Simulation summary

We ran r²SCAN+rVV10 on RhIrBi6 (P-1) and found that its average Bader volume of Rh is 20.6 Å³, its average Bader volume of Ir is 23.5 Å³ and its average Bader volume of Bi is 28.7 Å³.

We ran r²SCAN+U on orthorhombic LiNaNpO₄ (#74) and found that its total magnetic moment per atom is 0.00 μB per atom.

When C13H9CdN5S5 (P-1) is calculated with r²SCAN+rVV10, the elastic stiffness C11 is 10.5 GPa, the elastic stiffness C12 is 11.7 GPa, the elastic stiffness C13 is 8.1 GPa, the elastic stiffness C22 is 24.8 GPa, the elastic stiffness C23 is 9.1 GPa and the elastic stiffness C33 is 21.3 GPa.

When C9H15NO4 (P-1) is calculated with r²SCAN+rVV10, the electron effective mass at 9° from the c axis is 5.0 m_e and the electron effective mass m* along a direction tilted 22° from the reciprocal axis b* is 44 m_e.